{"compound": "hexagonal W2TaTi2C5", "space_group": "P6_3/mmc, hexagonal", "method": "r2SCAN meta-GGA", "modulus of rigidity [GPa]": 225, "modulus of elasticity [GPa]": 551}
{"compound": "ThMg27B56", "space_group": "P6/m", "method": "r2SCAN meta-GGA", "density ρ [g cm⁻³]": 3.03, "cohesive energy (E_coh) [eV/atom]": 4.92, "density of states at the Fermi energy [per eV per atom]": 0.225}
{"compound": "GaAl2As3", "space_group": "P3m1", "method": "r²SCAN+rVV10", "net magnetic moment μ [Bohr magnetons per atom]": 0.00}
{"compound": "monoclinic HfMg4O6", "space_group": "C2, monoclinic", "method": "r2SCAN meta-GGA", "density ρ [g cm⁻³]": 5.28, "E_hull (compound itself excluded from the hull) [meV/atom]": 74, "cohesive energy (E_coh) [eV/atom]": 5.87}
{"compound": "chalcopyrite silver aluminum selenide", "method": "HSE06 hybrid DFT", "calculated band gap Eg [eV]": 2.32, "measured": "band gap = 2.55 eV (chalcopyrite)"}
{"compound": "rhombohedral cadmium hydroxychloride (Cd(OH)Cl)", "space_group": "R-3m, rhombohedral", "method": "HSE06 hybrid DFT", "calculated band gap Eg [eV]": 0.00}
{"compound": "orthorhombic SnScBiO6", "space_group": "Pnc2, orthorhombic", "method": "r²SCAN+rVV10", "density ρ [g cm⁻³]": 7.06, "E_hull (compound itself excluded from the hull) [meV/atom]": 27, "cohesive energy (E_coh) [eV/atom]": 5.15}
{"compound": "LaAlN", "space_group": "P4/nmm", "method": "r²SCAN+rVV10", "E_f [eV/atom]": -1.11}
{"compound": "tetragonal Pb2RbI2Br3", "space_group": "I-42m, tetragonal", "method": "vdW-DF3-opt2", "atomic volume [Å³ per atom]": 34.5}
{"compound": "monoclinic V3Ti2C4", "space_group": "C2/m, monoclinic", "method": "r2SCAN meta-GGA", "net magnetic moment μ [Bohr magnetons per atom]": 0.00}
{"compound": "cubic Al6Mg4O12Se", "space_group": "I-43m, cubic", "method": "r2SCAN meta-GGA", "E_f [eV/atom]": -3.06}
{"compound": "Ca(OH)2", "space_group": "P-3m1", "method": "HSE06 hybrid DFT", "calculated band gap Eg [eV]": 6.13}